1. [Au(C2H9N2)(OH)]⁺ in aqueous solution, linear, singlet, ligand bound by 1 amine N, protonated at amine N; ligand, in any protonation state: ethylenediamine: B3LYP-D4/C-PCM with no outer waters bond length d(Au–N) to the amine donor 2.077 Å, d(Au–OH) 2.011 Å
2. water-solvated [Au(C2H4NO2)(H2O)] complex, linear, singlet, ligand bound by 1 amine N; ligand, in any protonation state: glycinate: B3LYP-D4/C-PCM with no outer waters bond length d(Au–N) to the amine donor 2.045 Å, r(Au–O_water) 2.096 Å